Computed values

Within PET-OMat-S (machine-learned potential), neutral Va_Ti (next to 12 Co, 2 Nb and 2 Ti) in tetragonal Co8 Nb1 Ti3 (P-4m2) (24-site supercell, all Δμ = 0 relative to the elemental phases) is found to have a formation energy E_f of 2.9 eV. A neutral C vacancy (next to 4 Mo and 2 W) in WMoC (I-4m2) (30-atom cell, from the pure elements) was studied in PBE, where its formation energy E_f equals 0.7 eV. Within revTPSS, a neutral O interstitial in MgGeO3 (R32) (40-atom cell, from the pure elements) (remark: doubtful: it includes the strain energy of another functional's geometry) is found to have a formation energy E_f of 2.4 eV. Neutral Al_i in orthorhombic Al1 Cd1 In1 O4 (Imma) (28-site supercell, all Δμ = 0 relative to the elemental phases) was studied in PBE (remark: doubtful: it includes the strain energy of another functional's geometry), where its formation energy E_f equals 1.4 eV. A neutral N interstitial in Mo3Ag (P2/m) (24-atom cell, Mo-rich) was studied in PET-MAD-S 1.6 (machine-learned potential), where its formation energy E_f equals -0.1 eV. Within SevenNet-0 (machine-learned potential), neutral Ge_i in orthorhombic GeSe (32-atom cell, Se-rich growth conditions) (remark: doubtful: it includes the strain energy of another functional's geometry) is found to have a formation energy E_f of 1.2 eV. Neutral Cr_i in rhombohedral Cr1 Fe1 O3 (R-3) (40-site supercell, all Δμ = 0 relative to the elemental phases) was studied in PW91 (remark: doubtful: it includes the strain energy of another functional's geometry), where its formation energy E_f equals 0.8 eV. Neutral Va_K in trigonal H6 K1 La1 Zn1 (P3m1) (54-site supercell, all Δμ = 0 relative to the elemental phases) was studied in PBE (remark: doubtful: it includes the strain energy of another functional's geometry), where its formation energy E_f equals 1.9 eV. Neutral Va_In (next to 1 N) in orthorhombic Al1 In3 N1 P3 (Amm2) (32-site supercell, all Δμ = 0 relative to the elemental phases) was studied in r2SCAN+rVV10, where its formation energy E_f equals 4.5 eV. Neutral Va_Sn in cubic ordered Sn0.125Si0.875 (P-43m) (32-atom cell, Sn-rich growth conditions) was studied in PET-OMat-S (machine-learned potential), where its formation energy E_f equals 3.2 eV. Within PBEsol, neutral C_i in fcc Ru (27-site supercell, all Δμ = 0 relative to the elemental phases) (remark: doubtful: it includes the strain energy of another functional's geometry) is found to have a formation energy E_f of -0.2 eV. Within PBEsol, neutral Va_Pd (6-fold site) in rhombohedral K1 O3 Pd2 (R-3m) (24-site supercell, all Δμ = 0 relative to the elemental phases) is found to have a formation energy E_f of 2.5 eV. Neutral Va_S in a sheet of S2 W1 (in-plane biaxial strain ε = +1.2%, 36-atom cell, W-rich limit) was studied in LDA (remark: doubtful: it includes the strain energy of another functional's geometry), where its formation energy E_f equals 2.0 eV. Within PBE, neutral Va_O in ilmenite CdSnO3 (R-3) (30-site supercell, all Δμ = 0 relative to the elemental phases) is found to have a formation energy E_f of 3.3 eV. A neutral Ga-on-Al antisite in GaAlO3 (R-3) (40-atom cell, from the pure elements) was studied in PBEsol, where its formation energy E_f equals 3.1 eV. Neutral Va_Si (site 1 of 3) in open-framework Si (Si24) (36-site supercell, all Δμ = 0 relative to the elemental phases) was studied in PBE, where its formation energy E_f equals 3.5 eV. A neutral Se vacancy (next to 2 S) in SeS (P2) (24-atom cell, Se-rich) was studied in TPSS (remark: doubtful: it includes the strain energy of another functional's geometry), where its formation energy E_f equals 0.7 eV. Within SevenNet-l3i5 (machine-learned potential), neutral H_i in trigonal Pd1 Te2 (P-3m1) (27-atom cell, Pd-rich growth conditions) is found to have a formation energy E_f of 0.7 eV. Neutral Va_Cu in tetragonal Al5 Cu1 Mo1 W1 (P4/mmm) (32-site supercell, all Δμ = 0 relative to the elemental phases) was studied in LDA (remark: doubtful: it includes the strain energy of another functional's geometry), where its formation energy E_f equals 1.7 eV. Neutral Se_S in trigonal ordered AlTe0.25Se0.5S0.25 (P3m1) (32-site supercell, all Δμ = 0 relative to the elemental phases) was studied in PBE+D3(BJ), where its formation energy E_f equals 0.4 eV. Neutral As_i in triclinic As5 Ga6 Sb1 (P1) (24-site supercell, all Δμ = 0 relative to the elemental phases) was studied in MACE-MPA-0 (machine-learned potential), where its formation energy E_f equals 2.1 eV. Neutral Va_Se in monoclinic Pd1 S1 Se1 (P2_1/c) (24-site supercell, all Δμ = 0 relative to the elemental phases) was studied in PBE (remark: doubtful: it includes the strain energy of another functional's geometry), where its formation energy E_f equals 1.3 eV. Within r2SCAN, neutral Mg_Zn in rhombohedral ordered Mg0.5Zn0.5O (R3m) (28-site supercell, all Δμ = 0 relative to the elemental phases) is found to have a formation energy E_f of -2.4 eV. Neutral Va_N (next to 1 In and 5 Sc) in monoclinic In1 N6 Sc5 (C2/m) (24-site supercell, all Δμ = 0 relative to the elemental phases) was studied in revPBE (remark: doubtful: it includes the strain energy of another functional's geometry), where its formation energy E_f equals 2.9 eV. Neutral C_i in trigonal Ge2 Ta1 (P3_212) (27-atom cell, Ta-rich growth conditions) was studied in vdW-DF-cx (remark: doubtful: it includes the strain energy of another functional's geometry), where its formation energy E_f equals 3.6 eV. Neutral Cu_i in trigonal Ge11 Si1 (P3m1) (36-atom cell, Ge-rich growth conditions) was studied in PBEsol, where its formation energy E_f equals 1.3 eV. A neutral O vacancy (next to 1 O, 2 Si and 1 Sn) in SnSi3O8 (Cmmm) (24-atom cell, from the pure elements) was studied in MACE-MPA-0 (machine-learned potential), where its formation energy E_f equals 4.0 eV. Within r2SCAN, neutral Va_N (site 1 of 8) in monoclinic ordered Si0.5Ge2.5N4 (Pm) (28-site supercell, all Δμ = 0 relative to the elemental phases) is found to have a formation energy E_f of 3.0 eV. Within LDA, neutral H_i in tetragonal BiOBr (P4/nmm) (24-site supercell, all Δμ = 0 relative to the elemental phases) (remark: doubtful: it includes the strain energy of another functional's geometry) is found to have a formation energy E_f of 1.3 eV. Within PET-OMat-S (machine-learned potential), neutral Va_Al in monoclinic ordered Ga1.5Al0.5NP (Cm) (32-site supercell, all Δμ = 0 relative to the elemental phases) is found to have a formation energy E_f of 4.1 eV. Within PBE+D3, neutral Va_H (next to 1 P) in hexagonal F1 H4 P1 (P6_3mc) (36-site supercell, all Δμ = 0 relative to the elemental phases) (remark: doubtful: it includes the strain energy of another functional's geometry) is found to have a formation energy E_f of 1.6 eV. Within PBEsol, neutral B_P (site 2 of 4) in trigonal ordered Al0.5Ga0.5BP2 (P3m1) (32-site supercell, all Δμ = 0 relative to the elemental phases) is found to have a formation energy E_f of 1.5 eV.